Simulation summary

## (010)-oriented orthorhombic HfNb₂B₄ surface [Immm], 8.3 Å film
HSEsol results
N(E) within ~0.2 eV of EF: 0.416 states/eV per atom

## (100)-oriented monoclinic NiCu₅ surface [C2/m], 15.0 Å film
TASK results
N(E) within ~0.2 eV of EF: 0.405 states/eV per atom

## rhombohedral Ru₂CoNi₂Al₃ [R3m]
DFT-HSE06 results
N(E) within ~0.2 eV of EF: 0.324 states/eV per atom
spin polarisation near the Fermi level: -21.34 %
largest local magnetic moment (spin contribution): 2.304 μB

## (110)-oriented cubic ZrPtPdIn surface [F4̄3m], 4.6 Å film
DFT-r2SCAN results
N(E) within ~0.2 eV of EF: 0.800 states/eV per atom

## (100)-oriented orthorhombic Ba₂Sr₃Pd surface [Immm], 8.8 Å film
DFT-r2SCAN results
N(E) within ~0.2 eV of EF: 0.953 states/eV per atom

## Ta5Nb4Ru [P4/mmm]
DFT-PBEsol results
N(E) within ~0.2 eV of EF: 1.033 states/eV per atom
shear modulus (VRH average): 61.78 GPa
polycrystalline Young's modulus (Hill): 168.8 GPa
C11: 294.2 GPa
C12: 182.8 GPa
C13: 156.8 GPa

## monoclinic AuSn₄Sb₂ [C2/m]
DFT-r2SCAN results
N(E) within ~0.2 eV of EF: 0.367 states/eV per atom

## (110)-oriented cubic Li₂CdTl surface [F4̄3m], 9.5 Å film
DFT-PBEsol results
N(E) within ~0.2 eV of EF: 0.410 states/eV per atom

## Cs₂Rh₂NiS₄, film, in (110) orientation,, about 8 Å thick (on the ordered crystal's own axes), with Se for the outermost S
DFT-HSE06 results
N(E) within ~0.2 eV of EF: 0.200 states/eV per atom
spin polarisation near the Fermi level: 77.16 %
largest local magnetic moment (spin contribution): 0.655 μB

## AgSbSe3 [C2/m], (100) surface, 20.4 Å film
MS1 results
N(E) within ~0.2 eV of EF: 0.499 states/eV per atom

## Sc4Ir2Rh [R-3m], (0001) surface, 7.3 Å film
optB88-vdW results
N(E) within ~0.2 eV of EF: 0.577 states/eV per atom

## RhCu₄Al₅, film, in (110) orientation,, about 9 Å thick ({310} on the underlying cubic axes)
WC results
N(E) within ~0.2 eV of EF: 0.335 states/eV per atom

## (110)-oriented tetragonal TaCoCuAl surface [P4mm], 8.0 Å film
DFT-HSE06 results
N(E) within ~0.2 eV of EF: 0.430 states/eV per atom

## Sc6PtSe2 [P-62m]
optB88-vdW results
N(E) within ~0.2 eV of EF: 1.202 states/eV per atom

## orthorhombic BaIr₂In₅ [Immm]
DFT-PBEsol results
N(E) within ~0.2 eV of EF: 0.498 states/eV per atom
shear modulus (VRH average): 28.25 GPa
polycrystalline Young's modulus (Hill): 74.44 GPa
ν (Hill average): 0.317
vL (polycrystal): 3.311 km s⁻¹
aggregate shear-wave velocity VS: 1.713 km s⁻¹

## (101̄0)-oriented hexagonal Ti₂InN surface [P6₃/mmc], 7.9 Å film
DFT-r2SCAN results
N(E) within ~0.2 eV of EF: 0.852 states/eV per atom